Computed values

formula & space group & method & d$_{NN}$(Sc–Br) [Å] & d$_{NN}$(Hg–Br) [Å] & d$_{NN}$(Cs–Br) [Å] \\
\hline
CsHgScBr$_6$ & P312, No. 149 & r2SCAN+rVV10 & 2.66 & 2.81 & 3.56 \\